formula	symmetry	case	functional	remark	result
ordered W0.5Mo0.5O3	No. 4	shear strain of +3.38% between the [100] and [010] directions	PET-OMat-S (machine-learned potential)	-	strain energy E_s 2.771 meV per atom; shear stress τ 1.849 GPa
Fe3Ni2	No. 123	biaxially strained by -2.4% in the (001) plane	GGA-PBE	-	volume per atom 11 Å3/atom
CuGaO2	Pna21	-1% biaxial strain in the (100) plane	GGA-PBEsol	-	maximum distance from O to its first-shell neighbors 1.945 Å; ε_⊥ (normal to the (100) plane) 1.279 %
NbCoAl2	No. 123	-	PET-OMat-S (machine-learned potential)	-	volume per atom 15 Å3/atom
ScGaAlN3	Imm2	-	PET-MAD-S 1.6 (machine-learned potential)	without LO-TO splitting	maximum zone-center phonon frequency (no LO-TO splitting) 668 1/cm
TiNbAl6	No. 65	-	r²SCAN	-	volume per atom 16 Å3/atom
ScNbS4	No. 187	-	r²SCAN+SOC	-	density of states within about 0.2 eV of the Fermi energy 0.600 states/eV per atom
AuAl3	Fm-3m	on the lattice of AuGa3	GGA-PBE	-	average Fermi velocity 10.51 10⁵ m/s